Simulation summary

With r2SCAN, we obtain for Ga3As2Sb (P3m1) a mass density of 5.373 g/cm^3, a mean nearest-neighbour distance of 2.483 Å, a cell parameter a of 4.121 Å, a length of lattice vector c of 10.10 Å and a mean Ga-site bond distance (CN = 4) of 2.525 Å.
Calculations on Sn4Se3S3 (P2/m) with r2SCAN+D3(BJ) yield a mass density of 5.465 g/cm^3, a mean nearest-neighbour distance of 2.681 Å, a cell parameter a of 6.787 Å, a lattice parameter b of 3.918 Å, a length of lattice vector c of 9.474 Å and a ∠(a, c) of the conventional cell of 103.0 °.
Calculations on Au2SrBaSi4P6 (Pm) with HSE06 yield a mass density of 4.739 g/cm^3, a mean nearest-neighbour distance of 2.416 Å, a cell parameter a of 4.696 Å, a lattice parameter b of 10.42 Å, a length of lattice vector c of 6.881 Å and a ∠(a, c) of the conventional cell of 107.4 °.
Calculations on RhMnCaAs2 (F222) with r2SCAN yield a mass density of 6.615 g/cm^3, a mean nearest-neighbour distance of 2.544 Å and an average distance between As and its 5 nearest neighbours of 2.461 Å.